{"formula": "tetragonal Mn₂Ga", "sg": "I4/mmm", "xc": "r²SCAN", "mean density of states in a window of roughly ±0.4 eV centred on E_F [states/eV per atom]": 0.904}
{"formula": "WPt14Pd", "sg": "P4/mmm", "case": "neutral Pd-on-Pt antisite (site 3 of 5), 32-atom cell, from the pure elements", "xc": "HSE", "remark": "doubtful: it includes the strain energy of another functional's geometry", "formation energy [eV]": 0.0}
{"formula": "tetragonal HfZrNb₂Sn₂", "sg": "I4mm", "case": "(100) slab, 4.0 Å film", "xc": "HSE", "remark": "doubtful: it includes the strain energy of another functional's geometry", "surface energy per unit area [J m-2]": 2.1}
{"formula": "tetragonal LaHf₂Ir₂", "sg": "I4/mmm", "case": "neutral lanthanum self-interstitial (Laᵢ), 25-atom cell", "xc": "HSE", "mean density of states in a window of roughly ±0.4 eV centred on E_F [states/eV per atom]": 0.560}
{"formula": "rhombohedral KIrS₂", "sg": "R3̄m", "xc": "SCAN0", "calculated largest gap near E_F [eV]": 3.327, "calculated HOMO-LUMO gap [eV]": 3.327}
{"formula": "trigonal Sr₃FeCu₂O₉", "sg": "P3̄", "xc": "r²SCAN", "mean density of states in a window of roughly ±0.4 eV centred on E_F [states/eV per atom]": 0.452, "spin polarization near the Fermi level [%]": -37.30, "highest spin moment of any atom [Bohr magnetons]": 2.546}
{"formula": "monoclinic Ti₅V₃C₂N₂", "sg": "Cm", "case": "(010) slab, 3.4 Å film", "xc": "PET-OMat-S (machine-learned potential)", "surface energy per unit area [J m-2]": 2.3}
{"formula": "hexagonal LuAuSi", "sg": "P6̄m2", "case": "(112̄0) slab, 8.5 Å film", "xc": "r2SCAN+SOC", "work function φ [eV]": 4.4}
{"formula": "AlB2-type NbB₂", "case": "gold substituting for niobium (Au_Nb), 1 in 8", "xc": "optPBE-vdW", "mean density of states in a window of roughly ±0.4 eV centred on E_F [states/eV per atom]": 0.349}
{"formula": "orthorhombic SrPdIn", "sg": "Pnma", "case": "platinum substituting for palladium (Pt_Pd), 1 in 8", "xc": "PET-OMat-S (machine-learned potential)", "substitution energy E_sub [eV]": -0.4}
{"formula": "monoclinic MgAg₂MnO₄", "sg": "P2/m", "case": "neutral silver-on-manganese antisite defect (Ag_Mn), 32-atom cell", "xc": "GGA-PBEsol", "remark": "doubtful: the moment doesn't fit the electron count, so bands are partly filled on this k-mesh", "M_tot per cell [Bohr magnetons]": 9.561, "highest spin moment of any atom [Bohr magnetons]": 2.702}
{"formula": "tetragonal MgBeSe₂", "sg": "I4̄2d", "case": "(110) slab, 10.0 Å film", "xc": "r2SCAN+D3(BJ)", "ionization potential (IP) [eV]": 6.3}